First-principles data

rhombohedral Ba3 Cu2 Pd7 [No. 166] | r²SCAN | partial DOS of Ba 5d states at EF per eV and Ba atom: 0.14 | partial DOS of Pd 4d states at EF per eV and Pd atom: 0.11 | partial DOS of Cu 3d states at EF per eV and Cu atom: 0.039